DFT results

(1 0 1)-oriented KFe2As2 surface (I4/mmm, tetragonal), film 3.6 angstroms in thickness / PBEsol / work function: 4.36 eV
rhombohedral sodium niobate (R3c, rhombohedral), point defect F_O, sublattice concentration 1/18 / r2SCAN+D3(BJ)-ATM (remark: doubtful) / net spin moment of the cell: 0.250 μB / largest spin moment on one atom: 0.050 μB
(0 0 1)-oriented B1 indium nitride surface, film 11.6 angstroms in thickness / WC (remark: doubtful: it includes the strain energy of another functional's geometry) / surface energy: 0.93 J/m2
TiTaSi4 (F222, orthorhombic) / PBE (remark: doubtful: it includes the strain energy of another functional's geometry) / energy of formation: -0.49 eV/atom
Hf4AgZnAlGa5 (P-1, triclinic) / PBEsol / volume: 16.7 Å³/atom
Y2Sc2AlN5 (R-3m, rhombohedral) / PBEsol / lattice constant a: 3.233 Å / lattice constant c: 39.23 Å
LaIr2As2 (P4/nmm, tetragonal) / PW91 / density of states within about 0.2 eV of the Fermi level: 0.578 states/eV per atom
HfTiGe2Si2 (F222), (110) surface, 8.6 Å film / PET-OMat-S (machine-learned potential) / surface energy: 1.74 J/m2
Zn3Ga2O6 (Cm) / SevenNet-l3i5 (machine-learned potential) / volume: 11.6 Å³/atom
WMo2S6 (Cm, monoclinic), sheet, layer count 2 / HSE06 (remark: doubtful) / ionization energy: 5.82 eV
trigonal Te (P3221), (10-11) surface, 11.6 Å film / PBE / work function: 4.44 eV; vs observed: Te (P3121): work function 4.7 eV (contact potential)
Sb2STe2 (P21/m, monoclinic) / PET-MAD-S 1.6 (machine-learned potential) / bulk modulus: 20 GPa
PtGa4 (Ccce), (110) surface, 7.6 Å film / r2SCAN / work function: 4.31 eV
(1 1 0)-oriented Cr2In surface (I4/mmm, tetragonal), film 4.3 angstroms in thickness / r2SCAN / density of states within about 0.2 eV of the Fermi level: 0.755 states/eV per atom
WC-type NbN (P-6m2) / AM05 / density of states within about 0.2 eV of the Fermi level: 0.120 states/eV per atom
(1 1 0)-oriented Ba3Sr surface (Fm-3m, cubic), film 10.3 angstroms in thickness / SevenNet-l3i5 (machine-learned potential) / surface energy: 0.14 J/m2
Sn3S5Se (Cm, monoclinic), point defect As_S (site 5 of 5), with 6.67% arsenic / PBE+D3(BJ) / lattice constant a: 13.01 Å / lattice constant b: 3.732 Å / lattice constant c: 8.532 Å / mean distance from the doped site to its 3 nearest neighbours: 2.697 Å / change in volume per atom: -2.043 %
1T-SnSe2 (P-3m1), sheet, 2 layers / LDA / ionization energy: 6.14 eV
Sn2S3Se (P3m1, trigonal), at a (0001) biaxial strain of -1% / PBE+D3(BJ) / lattice constant a: 3.669 Å / lattice constant c: 11.79 Å
MgCuSn (F-43m), (110) surface, 10.9 Å film / LDA / work function: 4.46 eV
Ti2VCN2 (P3m1, trigonal), point defect Vac_Ti^{0} (next to 6 N), 24-atom supercell, referenced to the pure elements / PBE (remark: doubtful: it includes the strain energy of another functional's geometry) / defect formation energy: 3.41 eV
HfGeO4 (Cmmm), (100) surface, 6.5 Å film / optB88-vdW / ionization energy: 8.15 eV
(1 0 0)-oriented θ-aluminum oxide surface (C2/m, monoclinic), film 17.2 angstroms in thickness / PBEsol / ionization energy: 6.86 eV
GaAlNP (P3m1, trigonal) / PET-MAD-S 1.6 (machine-learned potential) / elastic constant C44: 56.03 GPa / Poisson's ratio (Hill average): 0.271 / Vickers hardness (empirical estimate): 9.635 GPa / longitudinal speed of sound in a polycrystal: 7.250 km/s / transverse speed of sound in a polycrystal: 4.066 km/s / elastic Debye temperature: 543.4 K
silica, (0001) film, approximately 9 Å thick / HSE06@PBE / ionization energy: 9.75 eV
CdI2-type magnesium iodide (P-3m1, trigonal), sheet, layer count 2 / rVV10 / theoretical band gap: 3.43 eV
Zn2SSe (P3m1, trigonal), point defect Br_S, +1% (0001) epitaxial strain, dopant fraction 1/9 / PBE / lattice constant a: 3.985 Å / lattice constant c: 6.501 Å / mean distance from the doped site to its 4 nearest neighbours: 2.715 Å / change in volume per atom: 0.901 %
spinel cadmium indate (Fd-3m, cubic), point defect Ti_In, sublattice concentration 1/8 / PBE / lattice constant a: 9.299 Å / mean distance from the doped site to its 6 nearest neighbours: 2.025 Å / change in volume per atom: -1.052 %
Si3Ge (Cc, monoclinic) / PBE / density of states within about 0.4 eV of the Fermi level: 0.132 states/eV per atom / energy of mixing from Si and Ge in the Ia-3 structure: 16.89 meV/atom
aluminum antimonide (Cmcm, orthorhombic), point defect V_Al^{0}, supercell of 32 atoms / PBEsol / density of states within about 0.4 eV of the Fermi level: 0.366 states/eV per atom
(0 0 1)-oriented aragonite-type strontium carbonate surface, film 12.7 angstroms in thickness / SevenNet-0 (machine-learned potential) / surface energy: 0.58 J/m2
MoTe4Br (P-1) / r2SCAN+rVV10 / volume: 30.5 Å³/atom